Simulation summary

| compound | symmetry | case | functional | remark | result |
|---|---|---|---|---|---|
| yttrium scandium aluminum nitride (YSc3Al2N6) | P3m1 | neutral V(Y), 48 atoms per supercell | r2SCAN | doubtful: the moment doesn't fit the electron count, so bands are partly filled on this k-mesh | total magnetization of the cell 1.13 μB; largest local spin magnetic moment μ_spin 0.186 μB |
| BaSrZrTiO6 | F-43m | neutral O vacancy, 30-atom cell | PBEsol | doubtful: the moment doesn't fit the electron count, so bands are partly filled on this k-mesh | total magnetization of the cell 0.886 μB; largest local spin magnetic moment μ_spin 0.099 μB |
| ScTaO4 | Cmmm | neutral Sc-on-Ta antisite, under -1.6% of biaxial strain in the (001) plane ({001} on the underlying tetragonal axes), 24-atom cell | PBEsol | doubtful: the moment doesn't fit the electron count, so bands are partly filled on this k-mesh | total magnetization of the cell 0.888 μB; largest local spin magnetic moment μ_spin 0.190 μB |
| D019 Ti3Ga | P63/mmc | neutral Ga vacancy, 24-atom cell | r2SCAN | - | total magnetization of the cell 3.035 μB; largest local spin magnetic moment μ_spin 0.536 μB |
| zirconium germanate | P4/nbm | Bi(Ge), 1 in every 4 substituted | LDA | - | total magnetization of the cell 0.968 μB; largest local spin magnetic moment μ_spin 0.265 μB |
| gallium selenide | - | neutral V(Ga) in a sheet, 36-atom simulation cell, biaxially strained in-plane by -0.8% | PBEsol | - | total magnetization of the cell 0.999 μB; largest local spin magnetic moment μ_spin 0.022 μB |
| rock-salt lead telluride | - | Bi(Te), 1 in every 16 substituted | r2SCAN | doubtful | total magnetization of the cell 0.056 μB; largest local spin magnetic moment μ_spin 0.014 μB |
| rutile-type CaBr2 | P42/mnm | neutral Cu interstitial, 24-atom cell | r2SCAN | - | total magnetization of the cell 0.998 μB; largest local spin magnetic moment μ_spin 0.251 μB |
| chalcopyrite silver gallium sulfide | I-42d | neutral V(Ag), 32 atoms per supercell | PBE | doubtful | total magnetization of the cell 0.457 μB; largest local spin magnetic moment μ_spin 0.034 μB |
| TiSn2S6 | P-3m1 | neutral Ti vacancy, 36-atom cell | vdW-DF-cx | doubtful: the moment doesn't fit the electron count, so bands are partly filled on this k-mesh | total magnetization of the cell 0.617 μB; largest local spin magnetic moment μ_spin 0.124 μB |
| cesium rubidium zirconium chloride (CsRbZrCl6) | F-43m | neutral V(Rb), 36 atoms per supercell | PBE | - | total magnetization of the cell 0.997 μB; largest local spin magnetic moment μ_spin 0.021 μB |
| Li4AgF5 | R-3m | Pb substituting for Ag, 1 in 4 | PBE+D3 | doubtful | total magnetization of the cell 0.920 μB |
| BiSb3Se3Te3 | Cm | neutral V(Sb) (site 1 of 3), 30 atoms per supercell | LDA | doubtful | total magnetization of the cell 0.000 μB; largest local spin magnetic moment μ_spin 0.000 μB |
| calcium magnesium zinc arsenide (CaMgZn4As4) | P-1 | neutral As(i), 30 atoms per supercell | BLYP | doubtful | total magnetization of the cell 0.349 μB; largest local spin magnetic moment μ_spin 0.091 μB |
| CdAlGaS4 | P2 | Bi substituting for Cd (site 2 of 2), 1 in 4 | PBE | doubtful | total magnetization of the cell 0.184 μB; largest local spin magnetic moment μ_spin 0.063 μB |
| Mo2SeTe3 | P3m1 | neutral Te vacancy (site 3 of 3), 24-atom cell | AM05 | - | total magnetization of the cell 0.012 μB; largest local spin magnetic moment μ_spin 0.004 μB |
| scandium indium gallium oxide (Sc2InGaO6) | R3 | neutral V(In), 40 atoms per supercell | PBEsol | - | total magnetization of the cell 2.997 μB; largest local spin magnetic moment μ_spin 0.394 μB |
| GeSi3 | P2/m | neutral Si vacancy (next to 2 Ge and 2 Si), 32-atom cell | PBE | doubtful: the moment doesn't fit the electron count, so bands are partly filled on this k-mesh | total magnetization of the cell 0.518 μB; largest local spin magnetic moment μ_spin 0.091 μB |
| indium gallium aluminum arsenide (InGaAl4As6) | P2 | S(As) (next to 4 Al), 1 in every 12 substituted | LDA | doubtful | total magnetization of the cell 0.000 μB; largest local spin magnetic moment μ_spin 0.000 μB |
| manganese selenide | R-3m | Ni(Mn), 1 in every 14 substituted | LDA | - | total magnetization of the cell 3 μB; largest local spin magnetic moment μ_spin 4.199 μB |
| zinc indium sulfide (Zn3In2S6) | P3m1 | neutral V(In) (6-fold site), 33 atoms per supercell | LDA | doubtful: the moment doesn't fit the electron count, so bands are partly filled on this k-mesh | total magnetization of the cell 1.249 μB; largest local spin magnetic moment μ_spin 0.275 μB |
| Mg2SnZn3S3Se3 | P31m | Sb(Se), 1 in every 9 substituted | PBE | doubtful: the moment doesn't fit the electron count, so bands are partly filled on this k-mesh | total magnetization of the cell 0.750 μB; largest local spin magnetic moment μ_spin 0.119 μB |
| InCuGa2O4 | P-6m2 | neutral Cu-on-Ga antisite, 32-atom cell | r2SCAN | doubtful: the moment doesn't fit the electron count, so bands are partly filled on this k-mesh | total magnetization of the cell 1.892 μB; largest local spin magnetic moment μ_spin 0.863 μB |
| MoCrS4 | P-6m2 | As substituting for S (next to 3 Cr), 25% As | LDA (VWN) | doubtful: the moment doesn't fit the electron count, so bands are partly filled on this k-mesh | total magnetization of the cell 0.890 μB; largest local spin magnetic moment μ_spin 0.809 μB |
| Cs3TaO8 | I-42m | F substituting for O (site 1 of 2), 1 in 16 | PBEsol | - | total magnetization of the cell 1 μB; largest local spin magnetic moment μ_spin 0.392 μB |
| α-germanium nitride | - | neutral V(Ge) (site 2 of 2), 28 atoms per supercell | PBEsol | - | total magnetization of the cell 4.001 μB; largest local spin magnetic moment μ_spin 0.640 μB |
| ScGaAl2N4 | Pmm2 | Cd substituting for Al (site 3 of 4), 25% Cd | PBE0 | doubtful | total magnetization of the cell 0.248 μB; largest local spin magnetic moment μ_spin 0.089 μB |
| magnesium zinc chloride (MgZnCl4) | P-4m2 | Li(Mg), 1 in every 4 substituted | rev-vdW-DF2 | - | total magnetization of the cell 0.998 μB; largest local spin magnetic moment μ_spin 0.114 μB |
| Zn2SSe | C222 | neutral V(Zn), in-plane biaxial strain of +0.75%, (110) orientation (pseudocubic {100}), 32-atom simulation cell | PBE | doubtful: the moment doesn't fit the electron count, so bands are partly filled on this k-mesh | total magnetization of the cell 0.888 μB; largest local spin magnetic moment μ_spin 0.108 μB |
| orthorhombic LaScO3 | Pnma | Ti substituting for Sc, 25% Ti | r2SCAN | - | total magnetization of the cell 1 μB; largest local spin magnetic moment μ_spin 0.754 μB |
| mercury indium aluminum telluride (HgInAlTe4) | I-4 | neutral Te(In), 35 atoms per supercell | PBEsol | - | total magnetization of the cell 0.934 μB; largest local spin magnetic moment μ_spin 0.177 μB |
| Pb2ZrGeO6 | I4mm | N(O) (site 3 of 3), 16.7% N doping | mBJ | - | total magnetization of the cell 1 μB; largest local spin magnetic moment μ_spin 0.705 μB |